First-principles data

monoclinic Hg2 S2 Se1 Zn1 (space group Cm, no. 8), antimony substitutional on sulfur (site 4 of 4), on 1 of 12 sublattice sites by HSE06 hybrid DFT (remark: doubtful: a missing or small moment may come from starting with too little spin, or none) => theoretical gap between filled and empty levels 0.000 eV
orthorhombic K1 Na1 Pd1 S2 (space group Cmc2₁, no. 36), neutral palladium monovacancy, cell size N_atoms = 50 by HSE06 hybrid DFT => theoretical gap between filled and empty levels 0.219 eV, largest spin moment on one atom 0.269 μB
scheelite-type barium tungstate, cadmium substitutional on tungsten, on 1 of 8 sublattice sites by HSE06 hybrid DFT => theoretical gap between filled and empty levels 3.104 eV, net spin moment of the cell 4 μB, largest spin moment on one atom 0.872 μB
Sr2Cu2HfSe5 (space group C2/m) by DFT (PBEsol) => theoretical gap between filled and empty levels 0.000 eV